Simulation summary

DFT-HSE06 predicts that an O vacancy with added H near the interface of amorphous SiO2 on amorphous InGaZnO4 (model 2) (1.7 Å into the amorphous SiO2 from interface 1) (remark: one site in one model; includes a wider rearrangement of the stack; the passivant doesn't stay bonded at the defect; an unsure charge correction; not checked against measurements) has a H binding energy relative to interstitial H 5.0 Å into a-SiO2, positive if bound, E_F at the VBM of a-InGaZnO4 of 1.54 eV.